DFT results

Calculations on F on O's site next to a vacancy of O in monoclinic HfO2 (P21/c) with hybrid DFT (HSE06) yield a net spin moment (charge +3) of 0 μB, a net spin moment (charge +2) of 1 μB, a net spin moment (charge +1) of 0 μB, a net spin moment (charge 0) of 1 μB, a net spin moment (charge -1) of 0 μB and a net spin moment (charge -2) of 1 μB.